DFT results

According to RPBE on rescaled r2SCAN geometries (VASP), Ga solute atom at an Al lattice site, coherent TB on (111), in aluminum [Fm-3m, cubic] (relative to its site in the bulk) (remark: not checked against measurements) has an E_site at d = 0.0 Å from the fault center (hexagonal layer) of -0.029 eV and a segregation energy in a cubic-stacked layer 2.3 Å from the fault centre of -0.004 eV.
At the r2SCAN (VASP) level, interstitial H at the intrinsic stacking fault on (111) in GaAs [F-43m] (charge +1, relative to its lowest site in the bulk on the polar fault's lower-energy side) (remark: not checked against measurements; uncertain by about 0.005 eV from the potential step across the fault) shows an E_site (4.9 Å from the fault midplane toward the anion face, neighbors: 1 As) of 0.012 eV, an E_site (5.0 Å from the fault midplane toward the cation face, neighbors: 1 As) of -0.010 eV, an E_site (9.8 Å from the fault midplane toward the cation face, neighbors: 1 As) of 0.006 eV, an E_site (12.1 Å from the fault midplane toward the cation face, neighbors: 1 As) of 0.515 eV and an E_site (13.1 Å from the fault midplane toward the cation face, neighbors: 1 As) of 0.006 eV.